Calculated properties

According to r2SCAN + SOC, orthorhombic Bi3TaO7 (No. 20) has a valence spin splitting of 0.00 meV and a conduction spin splitting of 120 meV.

At the r2SCAN+U level, Mn3O2F4 (Pmn21) shows an energy above hull of 44 meV/atom and a density of 4.34 g/cm³.

At the r²SCAN level, hexagonal Sc2Ni3Cu (No. 194) shows a colour CIELAB (L*) of 84, a colour CIELAB (a*) of 3, a colour CIELAB (b*) of 4 and a colour CIELAB (C*) of 5.

At the r²SCAN level, PtCuAu6 (P4/mmm) shows a volume of 16.6 Å³ per atom.

According to r²SCAN, tetragonal NaBiWO4(SO4) (No. 82) has a hole mass (in the ab plane) of 1.2 m_e and a hole mass (along c) of 4.4 m_e.

According to r2SCAN+rVV10, tetragonal Ra4Hf3S10 (No. 139) has a nearest neighbours (Hf–S) of 2.50 Å and a nearest neighbours (Ra–S) of 3.21 Å.

At the r2SCAN+rVV10 level, trigonal NaCdPuCl6 (No. 163) shows a formation energy of -2.03 eV per atom.

According to r2SCAN+rVV10, triclinic C9H7Cl2NO (No. 2) has a mean Bader charge (C) of 0.20 e, a mean Bader charge (H) of 0.25 e, a mean Bader charge (O) of -1.21 e, a mean Bader charge (N) of -1.37 e and a mean Bader charge (Cl) of -0.49 e.

At the r²SCAN level, hexagonal CaNi2Zn9 (No. 191) shows an interband ε2 (0.5 eV) of 69, an interband ε2 (0.75 eV) of 53, an interband ε2 (1 eV) of 41, an interband ε2 (1.25 eV) of 37, an interband ε2 (1.5 eV) of 27 and an interband ε2 (2 eV) of 22.

According to r2SCAN+rVV10, rhombohedral CaAcAsTe (No. 160) has a band centre from the valence band top (filled shells, As 4p) of -0.92 eV, an electrons per atom (filled shells, Te 5s) of 1.7, a band centre from the valence band top (filled shells, Te 5s) of -10.30 eV, an electrons per atom (filled shells, Te 5p) of 4.9 and a band centre from the valence band top (filled shells, Te 5p) of -1.95 eV.

At the r²SCAN level, hexagonal ZrTiAs2 (No. 187) shows a colour CIELAB (L*) of 73, a colour CIELAB (a*) of 2, a colour CIELAB (b*) of 3 and a colour CIELAB (C*) of 3.

At the r2SCAN+U level, monoclinic FrGdMo2O8 (No. 13) shows a theoretical band gap of 4.03 eV.

According to r2SCAN+U, FePO4 (Pna21) has a mean Bader basin volume (Fe) of 9.9 Å³, a mean Bader basin volume (P) of 2.8 Å³ and a mean Bader basin volume (O) of 18.9 Å³.

At the r²SCAN level, hexagonal Co (No. 191) shows a resistivity times mean free path along worst axis of 7.16 ×10⁻¹⁶ Ω m² and a spin polarisation of current of 46 %.

According to r²SCAN, triclinic Li6Zr6HCl18 (No. 1) has an elastic constant (C45) of 0.1 GPa, an elastic constant (C46) of 1.5 GPa and an elastic constant (C56) of 0.9 GPa.

According to r²SCAN, orthorhombic RhGaAl2 (No. 63) has a resistivity times mean free path along worst axis of 20.5 ×10⁻¹⁶ Ω m².

According to r2SCAN+rVV10, triclinic C11H9F3RuS (No. 2) has a hole mass (at 2° from a) of 3.6 m_e and a hole mass (at 8° from the normal to the ac plane) of 26 m_e.

According to r²SCAN, monoclinic Cs2Tl2CdF6 (No. 12) has a distance to the next valence band of 0.17 eV.

At the r2SCAN+rVV10 level, Mn2VSe3 (P21/m) shows a log moment slope with log volume of 0.23 and a hydrostatic bulk modulus of 23.6 GPa.

According to r²SCAN, monoclinic Pd2Pt3Al2 (No. 12) has a volume of 14.9 Å³ per atom.

At the r2SCAN shifted to the HSE06 gap level, orthorhombic CsRb2CaF5 (No. 71) shows an onset of direct absorption at 1 per μm of 7.89 eV, a theoretical onset above band gap of 0.14 eV, an onset of direct absorption at 10 per μm of 9.18 eV, a direct absorption at 589 nm of 0.00 per μm and an efficiency of an ideal solar cell 0.5 μm thick by direct absorption of 0.0 %.

According to r2SCAN+rVV10, tetragonal Ca5Bi3F (No. 140) has an energy above hull of 0.0 meV/atom, a cohesive energy of 3.80 eV/atom, a density of 5.45 g/cm³ and a formation energy with spin-orbit coupling of -1.597 eV/atom.

According to r²SCAN, hexagonal Sc3Zr3RuTe2 (No. 189) has an absorption of a small sphere in water (400 to 700 nm) of 16 μm²/μm³ and an absorption of a small sphere in water (700 to 1350 nm) of 5.8 μm²/μm³.

At the r2SCAN shifted to the HSE06 gap level, monoclinic Cd2ScNbO6 (No. 14) shows a refractive index at long wavelengths of 2.20, an electronic permittivity of 4.86, a refractive index at 589 nm of 2.28, a birefringence at long wavelengths of 0.034, a birefringence at 589 nm of 0.038 and a Abbe number of 23.